At the PBE level, ZnMg4O5 in C2/m shows an average electron effective mass of 0.32 m_0. According to r2SCAN, Al4GaP5 in Imm2 (remark: doubtful) has an average electron effective mass of 0.33 m_0. At the PBE level, Sc3In2N5 in C2/m shows an average electron effective mass of 0.49 m_0. At the r2SCAN level, NaLiNb2O6 in C2/c shows an average electron effective mass of 3.42 m_0.